Calculated properties

According to DFT-r2SCAN, monoclinic Al2CrInS6 (No. 15) has a root-mean-square displacement of chromium atoms along a at 298 K of 0.081 angstrom, a u_rms(Cr) along b at 298 K of 0.077 angstrom, a root mean square atomic displacement (Cr, ∥ c, 298 K) of 0.075 angstrom, a root-mean-square displacement of sulfur atoms along a at 298 K of 0.101 angstrom, a u_rms(S) along b at 298 K of 0.093 angstrom and a root mean square atomic displacement (S, ∥ c, 298 K) of 0.088 angstrom.
According to DFT-r2SCAN, MgBeO2 (Pna21) has a frequency of the strongest IR mode of 719 1/cm, a maximum IR mode intensity of 446 km/mol, a total infrared intensity of 2797 km/mol and a maximum polar-mode LO frequency ωLO of 957 1/cm.
According to r2SCAN with spin–orbit coupling, hole-type charge carriers in orthorhombic Ba4O8RhSb (No. 65) (remark: The undoped crystal's own electrons and holes change the coefficient by 10 μV/K or more up to 10¹⁹ per cm³ at 600 K and up to 10²⁰ at 900 K, and the second set's often at heavier doping and lower temperature too. Those values, of which some even have their sign reversed, hang on the gap, and on giving electrons and holes the same relaxation time. r2SCAN usually makes a gap too narrow. HSE06 gives these bands a gap of 1.84 eV) has a thermopower S with 1e+18 carriers/cm³ at 600 K of -332 μV K⁻¹, a thermopower S with 1e+19 carriers/cm³ at 600 K of 173 μV K⁻¹, a thermopower S with 1e+20 carriers/cm³ at 600 K of 344 μV K⁻¹ and a thermopower S with 1e+21 carriers/cm³ at 600 K of 165 μV K⁻¹.
According to r2SCAN with spin–orbit coupling, mobile electrons in tetragonal Cu2Se4SiZn (No. 82) has a max. power factor/τ (T = 300 K) of 3.3 ×10¹⁰ W/(m K² s), a max. power factor/τ (T = 600 K) of 11 ×10¹⁰ W/(m K² s) and a max. power factor/τ (T = 900 K) of 24 ×10¹⁰ W/(m K² s).